* e + TiF2(OH)2 → F + TiF(OH)2+ + 2e (dissociative ionization, gas phase): ωB97M-V//ωB97X-D3(BJ) (remark: not checked against measurements) thermochemical threshold energy at 0 K 13.67 eV
* zinc-blende SiGe in F-43m, vacancy of Ge next to interstitial F, an ordered alloy, charge -2, spin 1/2, about Cs symmetry, nucleus: Si with 4 Ge at 2.39 to 2.41 Å, 2.39 Å from the atom with the most spin, mean of 2 alike: r²SCAN on HSE06 geometries net spin on the atom (in its Voronoi cell) 0.028 electrons
* amorphous ZrO2 film with TiN(001) top and bottom electrodes and 5.2 × 10¹⁴ cm⁻² of extra oxygen, O atom (bonded to 2 Ti at 1.88 to 2.13 Å and 2 Zr at 2.31 to 2.68 Å; 1.8 Å into the amorphous ZrO2 from the electrode's outer plane) in a stack: r2SCAN (remark: one small model of the interface) Bader charge of O (ground state) -1.18 e, gain of electrons on the atom with a core hole (in the bands within about 1 eV of the Fermi level) -0.01
* TaH2 in Fm-3m: r²SCAN+rVV10//rev-vdW-DF2 (remark: not checked against measurements) harmonic enthalpy of formation at 298 K (from solid Ta and H2 gas at 1 bar) -0.095 eV/atom
* Ru in P63/mmc, Be replacing Ru at the coherent twin interface with (10-12) twin plane: r2SCAN (remark: not checked against measurements; the reference site may not be converged) segregation energy (on the tighter site in the fault plane, negative if bound) -1.011 eV
* N dopant on the O site at the 180° (100) domain wall in orthorhombic Pca2_1 HfO2, with the tetragonal pattern kept and the polar layers in register, charge -1, defect at (0.25, 0.75, 0.25) of the non-polar parent's cell, 3-fold O site, one defect per 51 Å² of wall: HSE06 on r²SCAN+rVV10 geometries (remark: not checked against measurements; the fixed cell favours places midway through a step; uncorrected for its images' field, which can attract the wall) binding energy to the wall (positive if they attract) 0.073 eV
* an isolated pair of neutral Te and I atoms, lowest electronic state found, the interaction energy over the bare nuclei's repulsion: scalar-relativistic r²SCAN (remark: not checked against measurements) screening function (0.35 Å apart) 0.0874, screening function (0.4 Å apart) 0.0702, screening function (0.45 Å apart) 0.0569, screening function (0.5 Å apart) 0.0467, screening function (0.6 Å apart) 0.0315, screening function (0.7 Å apart) 0.0219
* O vacancy in the near-interface region of amorphous Al2O3 on (001)-oriented bixbyite In2O3, 4.7 Å into the bixbyite In2O3 from interface 1, total charge 0, reaction: the O vacancy + H2 → 2 H on its cations: HISS (remark: one path at one site in one model; an end point may not be fully relaxed; not checked against measurements) energy of the transition state relative to the neutral site alone and H2 in the gas 1.74 eV, energy of the final state relative to the neutral site alone and H2 in the gas 0.11 eV
* water attack on cluster-modeled GeO2 (GeCl2(OH)-OGeH3) with Ge-O bond rupture in aqueous solution, 3 further explicit waters, in pure water, associative path: B3LYP-D4/C-PCM (remark: this method missed its lab check) Gibbs energy rise at 25 °C (between the two points that set ωB97M-V's barrier) 32.5 kJ/mol
* isolated Se⁰–I⁰ atom pair, lowest electronic state found, classical scattering by the repulsive part of the potential, Se striking I at rest, by laboratory energy: scalar-relativistic r²SCAN (remark: not checked against measurements) nuclear stopping cross section (at 162 eV) 398 eV Å², nuclear stopping cross section (at 487 eV) 739 eV Å², nuclear stopping cross section (at 1622 eV) 1360 eV Å², nuclear stopping cross section (at 4867 eV) 2120 eV Å²
* adlayer of Cp on Sc/Si-terminated ScSi(010) (axes c < a < b), 1.6 nm² cell: optB88-vdW//rev-vdW-DF2 (remark: not checked against measurements; at best metastable in rev-vdW-DF2; a forced packing, past saturation) mean formation energy per adsorbate (6.9 per nm², against CH4(g) and H2(g)) 6.03 eV
* gaseous ZrCl(NMe2)2, name: chlorobis(dimethylamido)zirconium: ωB97M-V//ωB97X-D3(BJ) (remark: not checked against measurements) vertical ionization energy 6.02 eV, adiabatic ionization energy 5.94 eV, vertical electron affinity 0.26 eV, adiabatic electron affinity 0.40 eV, anion vertical detachment energy 0.47 eV
* β-Si3N4(0001) with 6.0 OH and 6.0 NH per nm², carrying the product of O-H* + MoO2(acac)2 → O-MoO2(acac)* + Hacac, reaction MoO2(acac)* + H2 → MoHO2* + Hacac, 1.50 nm² cell, gas at 10 Pa: transition-state theory on r²SCAN+rVV10 (remark: not checked against measurements; the slab has a lower form) Arrhenius activation energy of the reaction from the adsorbed state (250 °C) 1.26 eV, log10 of the prefactor of the reaction from the adsorbed state in s⁻¹ (250 °C) 9.6, log10 of the rate constant of the reaction from the adsorbed state in s⁻¹ (250 °C) -2.5, log10 of the reverse rate constant in s⁻¹ (250 °C) 10.9, Arrhenius activation energy of desorption of the gaseous product (250 °C) 0.81 eV, log10 of the prefactor of desorption of the gaseous product in s⁻¹ (250 °C) 18.2
* oxygen vacancy with incorporated nitrogen near the interface between amorphous HfO2 and the amorphous InGaZn4O7 beneath it, 1.0 Å into the amorphous HfO2 from interface 1: HSE06 (remark: one site in one model; includes a wider rearrangement of the stack; not checked against measurements) binding energy (positive if bound) relative to a free N atom (charge +1 before and after) 4.78 eV
* MFM capacitor at V = 0 (film: Pca21 Hf0.5Zr0.5O2 (001), both electrodes: W (110)), 8 cation planes thick, ordered alloy, bcc W strained to fit the film, abrupt single-domain model, polarization counted from cubic fluorite, with 1/2 O removed and 1/2 N added for each outermost cation at its top interface, at the bottom electrode: RPBE on r²SCAN+rVV10 geometries (remark: the same calculation in r2SCAN+rVV10 missed its lab check; includes any change in the interface's bonding) change in the electron barrier on polarization switching (pointing away from the electrode minus toward it) -0.36 eV
* monoclinic HfO2 in P21/c, Ru atom occupying a Hf lattice site (RuHf), in its lowest form at each charge: r2SCAN (remark: not checked against measurements) transition level above valence band (+1/0) 1.37 eV, pressure coefficient of the transition level's height above the valence band (+1/0) 6 meV/GPa, pressure coefficient of the transition level's depth below the conduction band (+1/0) 0 meV/GPa
* Si in Fd-3m, brittle cleavage on a (111) plane containing an interstitial hydrogen layer, 7.8 H per nm² or 1 per primitive cell of the plane, neutral cell, cut between atomic planes 2.36 Å apart: r2SCAN (remark: not checked against measurements; the guests' form in the crystal is probably only metastable) change in the rigid work of separation per H atom (from the pure crystal's) -2.13 eV, peak traction (in rigid separation) 7.15 GPa, relative change in the peak traction (from the pure crystal's) -67.9 %
* an interstitial O2 molecule in amorphous In-Ga-Zn oxide (In:Ga:Zn = 1:3:2), at a site beside a void where it rests at charge 0 as a triplet O2 molecule, with O bonded to no metal, and O bonded to no metal, Fermi level at the conduction band minimum, against O2 gas: HSE06 (relaxed in HSE06) (remark: a learned potential made the glass; not checked against measurements, and a related check on crystals missed; without dispersion; one site in one model) formation energy (charge 0) 1.05 eV, formation energy (charge -1) -0.20 eV, formation energy (charge -2) -0.61 eV
* gaseous SiCl3(NiPr2): PBE0-D3(BJ) dipole moment 3.07 D, HOMO energy -7.00 eV, calculated HOMO-LUMO gap 6.67 eV, zero-point energy 529.9 kJ/mol, standard entropy at 298 K 505 J/(mol K), harmonic wavenumber of the strongest infrared band 578 cm-1
* α-cristobalite SiO2(101) with a surface Si-H density of 4.9 nm⁻², reaction Si-H* + MoOCl4 → Si-Cl* + MoHOCl3, 1.63 nm² cell, gas at 10 Pa: transition-state theory on rev-vdW-DF2//r²SCAN+rVV10 (remark: this method missed its lab check on sticking probabilities) Arrhenius activation energy of the reaction from the adsorbed state (250 °C) 1.09 eV, log10 of the rate constant of the reaction from the adsorbed state in s⁻¹ (250 °C) 1.7, log10 of the reverse rate constant in s⁻¹ (250 °C) 0.1, log10 of the reaction probability per collision (250 °C) -12.0
* hydrogen-covered Si(001)-(2×1) surface, apart from the reaction site, with one carbon atom directly underneath that site, reaction Ge2H6(g) → GeH3* + GeH3* (dissociative adsorption) at the two atoms of one dimer (bare Si and bare Si), 2.36 nm² cell: transition-state theory on r²SCAN+rVV10 (remark: this method missed its lab check on barriers; a lower path may exist) log10 of the rate of crossing the barrier in s⁻¹ (from the gas at 1 Torr, per free site, 400 °C) -1.5, log10 of the rate of crossing the barrier in s⁻¹ (from the gas at 1 Torr, per free site, 600 °C) -0.8, log10 of the rate of crossing the barrier in s⁻¹ (from the gas at 1 Torr, per free site, 800 °C) -0.4, log10 of the rate of crossing the barrier in s⁻¹ (from the gas at 1 Torr, per free site, 1000 °C) 0.0, log10 of the rate constant of crossing the barrier in s⁻¹ (from the adsorbed state, 400 °C) 5.8, log10 of the rate constant of crossing the barrier in s⁻¹ (from the adsorbed state, 600 °C) 7.2
* CCC* dissociation into C2* and C* on the Si-terminated IrSi(011) surface (lattice parameters b < a < c): optB88-vdW//rev-vdW-DF2 (remark: not checked against measurements) reaction energy (each species adsorbed separately) 0.89 eV
* gaseous Al(OSiH2OSiH2OSiH2OSiH2CH3)(CH3)2: ωB97X-D3(BJ) dipole moment 3.85 D
* O vacancy near the interface between amorphous HfO2 and monolayer MoS2, HfO2 on top, 6.1 Å into the amorphous HfO2 from interface 1, total charge +1, reaction: H in the O vacancy → the vacancy + H on a nearby anion: r²SCAN+rVV10 + harmonic transition-state theory (remark: one path at one site in one model; only H's modes are counted, with one too many at the saddle; no tunnelling; not checked against measurements) kinetic isotope effect on the forward rate, hydrogen over deuterium (at 125 °C) 1.1, kinetic isotope effect on the forward rate, hydrogen over deuterium (at 400 °C) 1.0, kinetic isotope effect on the reverse rate, hydrogen over deuterium (at 125 °C) 2.7, kinetic isotope effect on the reverse rate, hydrogen over deuterium (at 400 °C) 1.7